Simulation summary

formula, symmetry, case, functional, remark, result
m-HfO2, -, "V_Hf–W_Hf center, M_tot = 2 μ_B at q = +2, M_tot = 1 μ_B at q = +1", DD-r2SCAN, the same atoms are lower as another defect; the pair isn't bound at some charges, total mass-weighted distortion ΔQ (+2/+1) 3.73 amu^½ Å; largest shift in atomic position between the relaxed +2 and +1 charge states 0.27 angstrom
substitutional Ga on an Hf site near the amorphous HfO2/amorphous InGaZn4O7 interface, -, "at a depth of 0.4 Å in amorphous HfO2 from interface 2, 7-fold coordinated by O", r2SCAN, one site in one model; a metastable level in HSE06; the same calculation in HSE06 missed its lab check, "Et − Ev (0/-1), a-InGaZn4O7 0.38 eV"
conversion of the ring species cyclo[C(CH2CH3)(SiI)CHCHCHCH]* to cyclo[C(CH2CH3)(Si)CHCHCHCH]* with release of I* onto Co/Si-terminated CoSi2(110), -, -, rev-vdW-DF2, this method missed its lab check, activation energy (Ea) relative to the adsorbed reactant state 0.45 eV
dissociation of adsorbed AlH(CH3)2 into adsorbed AlH(CH3) and CH3 on the Al/Rh-terminated RhAl(110) surface already bearing 7.9 CH3 per nm², -, surface cell area 1.01 nm², harmonic transition-state theory on RPBE//rev-vdW-DF2, "the surface itself rearranges; the layer rearranges into a higher form than its reference, and a lower one may exist", "lg(k_fwd/s⁻¹) at 200 °C -15.4; lg(k_fwd/s⁻¹) at 300 °C -11.0; lg(k_fwd/s⁻¹) at 400 °C -7.8; 300 °C reverse rate constant per site at unit coverages, log10(k/s⁻¹) 4.1; log10 of the reactive uptake coefficient at 300 °C, excluding site blocking by the layer -29.0"
"bare buckled-dimer Ge(100), p(2×2) cell, following iodine adsorption to 1.6 × 10¹⁴ cm⁻²", -, 1.28 nm² surface cell, HSE06//r2SCAN+rVV10, r2SCAN+rVV10 missed its lab check on level shifts, ΔE_vac vs. the unmodified surface (referenced to the potential deep in the slab) 0.42 eV
"a-SiC:H (42 at.% H, Si40C44H60)", -, "reaction Si-C + HCl → Si-Cl + H-C of one molecule with one Si-C bond, 1.89 Å bond (low-product choice), Si attacked with 4 C neighbours, leaving C with 1 H and 3 Si neighbours at 84°, 113° and 116° to the bond", r2SCAN+rVV10, this method missed its lab check on reaction energies; the glass is a bond-switching model, free energy change of the reaction at 25 °C with every gaseous species at 1 bar -1.06 eV; free energy change of the reaction at 400 °C with every gaseous species at 1 bar -0.48 eV; free energy change of the reaction at 900 °C with every gaseous species at 1 bar 0.29 eV
wurtzite AlN, -, "Li_Al–Hf_Al center, charge -1, atom: Li with 4 N at 1.98 to 2.08 Å, part of the defect", r2SCAN ΔSCF, "such values missed their lab check, which had only other elements", ΔEB(Li 1s) relative to Li_Al (q = -2) 0.62 eV; initial-state Li 1s binding-energy shift with respect to the Li_Al defect with charge -2 0.66 eV; final-state contribution to the Li 1s core-level shift relative to Li on the Al site in charge state -2 -0.04 eV
gaseous SnCl3(OAc), -, name: (acetato)trichlorotin, G0W0@ωB97X-D3(BJ)//ωB97X-D3(BJ), not checked against measurements, "binding energy of the occupied level numbered 20 from the HOMO, degenerate sets counted once 34.8 eV"
dissociation of adsorbed Ni(CH3)Cl into adsorbed NiCl and CH3 on the Al-terminated NiAl(100) surface, -, -, rev-vdW-DF2, the saddle has no imaginary mode on a rigid slab, "Ni–C distance in the transition state, breaking bond 3.26 angstrom; net atomic Bader charges summed over the adsorbate in the transition state -2.77 e; ΔZPE‡ (forward) -0.03 eV"
tetragonal NbAl3, I4/mmm, "D0₂₂, shear (010)/[100], all other stress components relaxed", PBEsol, -, true (Cauchy) shear stress when sheared by 21% 23.5 GPa; true (Cauchy) shear stress when sheared by 24.5% 24.9 GPa; true (Cauchy) shear stress when sheared by 26% 25.0 GPa; true (Cauchy) shear stress when sheared by 28% 24.8 GPa; true (Cauchy) shear stress when sheared by 31.5% 22.9 GPa
the transition state of the gas-phase ligand exchange Al(CH3)2Cl + SiH2I2 → Al(CH3)ClI + SiH2ICH3, -, singlet path, ωB97X-D3(BJ), -, absolute value of the imaginary frequency 219 1/cm; aluminum–silicon interatomic distance for the additional bond joining the reactants 2.83 angstrom; Mayer bond order of the additional Al–Si bond between the two reactants 0.16; net charge of the first reactant fragment from Hirshfeld population analysis -0.01 e
"aluminum (111) (clean starting surface, added fluorine coverage 4.8 nm⁻²)", -, "recoil ejection of F from the surface, primary knock-on atom F in the topmost position, 1 F–Al bond to the slab, directed along the normal toward vacuum, 0.83 nm² cell, 0 K", r2SCAN molecular dynamics, not checked against measurements, "estimated kinetic energy remaining in the outward motion of F once free of the surface, given a recoil of 8.143 eV 0.22 eV; estimated kinetic energy remaining in the outward motion of F once free of the surface, given a recoil of 10.14 eV 2.51 eV"
diamond cubic Si, Fd-3m, "F_i–Pt_Si center, ground-state configuration in each charge state", DD-r2SCAN, -, "P_min (q = +1, EF at VBM), lowest principal value of the elastic dipole tensor Pij (P > 0 for expansion) -1.3 eV; second-largest principal value of the elastic dipole tensor Pij at q = +1 with the Fermi level at the valence band edge (positive sign for expansion) -1.3 eV; largest elastic dipole eigenvalue at charge +1, Fermi energy at the valence-band maximum (positive if the lattice expands) 15.5 eV"
clean GaAs(110), -, "C atom (bonded to 3 H and Pt; C-Pt 2.06 Å; one of 2 alike) of intact adsorbed Pt(MeCp)Me3, surface coverage 0.74 nm⁻²", r2SCAN on r2SCAN+rVV10 geometries, "partly dissociated, with a bond stretched by over 18%; a charge-transfer final state, so the main line may lie higher", "net Bader charge of the core-ionized carbon atom, core-hole charge included -1.05 e; extra electrons in the adsorbate's Bader volumes with the core hole relative to the ground state (overestimate of charge transfer) 0.43"
"fluorinated α-Al2O3(0001), with 10.2 F per nm²", -, "ligand transfer F* + AlH(CH3)2 → H* + AlF(CH3)2, which hands H to a top Al atom (originally bonded to 2 O and 2 F), 1.37 nm² cell", r2SCAN+rVV10, not checked against measurements; the starting site has a lower form, "pre-reaction adsorption energy, negative for a bound state -1.83 eV; ΔE (separated reactants → separated products) -0.23 eV; ΔE_rxn (separated reactants → adsorbed products, before desorption) -2.21 eV; product desorption energy 1.98 eV"
"4H-SiC(0001):OH, with a 1:1 ratio of OH to top-layer Si atoms", -, "ordered monolayer of the silanetriol C12H25F3O3Si (O-H* + R-Si(OH)3 → O-Si(OH)2R* + H2O, R = 12,12,12-trifluorododecyl), grafting density 3.49 molecules/nm², 2 per simulation cell", optB88-vdW on rev-vdW-DF2 geometries, not checked against measurements; on the hexagonally stacked one of this polytype's two terraces; the silanes aren't cross-linked, "ΔE_rxn per molecule (vs uncoated surface + gas, negative if favourable) -1.93 eV"
amorphous In-Ga-Zn oxide (In:Ga:Zn = 1:3:6), -, "O atom (of a hydroxyl; neighbours Ga at 1.92 Å (which has 3 O), Zn at 2.09 Å (4 O), Zn at 2.11 Å (4 O); H at 0.984 Å; 0.98 Å from the defect) at an O vacancy holding two H (charge +2; as one H on metal and a hydroxyl; the missing O was bonded to 1 Ga and 3 Zn; nearest metals Ga at 1.6 Å, Zn at 2.1 Å, Zn at 2.1 Å, Zn at 2.6 Å and In at 3.4 Å)", LAK on r2SCAN geometries, such values missed their lab check; a learned potential made the glass, ¹⁷O NMR quadrupolar coupling parameter C_Q -5.32 MHz; ηQ 0.45
reaction AlCpI* → AlI* + (Cp)* on Al-terminated D023-ZrAl3(110), -, -, r2SCAN+rVV10//rev-vdW-DF2, the same calculation in rev-vdW-DF2 missed its lab check, activation energy (Ea) relative to the adsorbed reactant state 0.37 eV
interstitial H near the interface of ZrO2/SiO2 on Si(001), -, "2.1 Å into the amorphous SiO2 from interface 2, the first interface of SiO2 with ZrO2, bonded to 1 O at charge +1, bonded to 1 Zr at charge -1", TASK, one site in one model; the same calculation in HSE06 missed its lab check, "effective electron correlation energy, U_eff, of the defect in charge state 0 -4.63 eV"
a-SiO2 (4.1 OH/nm²), -, "reaction O-H* + O-B(OEt)2* → (O)2B(OEt)* + EtOH (later ligand exchange; following O-H* + B(OEt)3 → O-B(OEt)2* + EtOH; the grafted B is bonded to one O of the surface), 1.45 nm² supercell", r2SCAN+rVV10, not checked against measurements; one patch of a glass that a learned potential made, "energy of the separated products relative to the initial state 1.04 eV; energy of reaction to the adsorbed products, without desorption 0.63 eV; desorption energy of the gas-phase product 0.42 eV"
near-interface V_Si under pseudomorphic Ge on the (001) face of Si, -, "2.1 Å on the Si side of interface 1, site bonded to 4 Si atoms", HISS, one site in one model; one charge is only metastable; the defect moves or rebonds away from this site; a nearby site is lower; the same calculation in HSE06 missed its lab check, -1/-2 trap level above the germanium valence band edge 0.47 eV
hexagonal TaN, P-62m, "Ca diffusion via vacancies, on the Ta sublattice, in a pair with one Ta vacancy", r2SCAN, not checked against measurements; may not be converged with the cell's size, solute–vacancy binding enthalpy at 0 K (positive when the pair is bound) -0.50 eV
zinc-blende phase of Al0.67Sc0.33N in which zinc substitutes for 8.33% of the cations and oxygen for 8.33% of the anions, -, "0 GPa, Al28Sc16Zn4N44O4 quasirandom supercell, single configuration", r2SCAN+rVV10, not checked against measurements, total energy relative to the wurtzite structure 106.1 meV per formula unit
reaction Ru(EtCp)(dmpd)* → Ru(EtCp)* + dmpd* on Ru(0001) precovered with 7.5 NH per nm², -, "1.59 nm² cell, dmpd: 2,4-dimethylpentadienyl", rev-vdW-DF2, this method missed its lab check on clean surfaces' barriers; the layer has a lower arrangement that the search missed; DFT didn't follow the whole path, "activation energy (Ea) relative to the adsorbed reactant state 1.85 eV; apparent activation barrier, referenced to the gas-phase reactant 1.02 eV"